Simulation summary

[r2SCAN on r2SCAN+rVV10 geometries] HfO2(-111) (monoclinic, clean surface), surface O atom (bonded to 2 Hf, and to Co of the adsorbate; 0.1 Å above the adsorbate-free surface's top heavy atom) beside reacted dicobalt hexacarbonyl tert-butylacetylene (rearranged), adsorption density 0.76 nm⁻² (remark: other products may be lower): Bader atomic charge q(O) in the electronic ground state = -1.23 e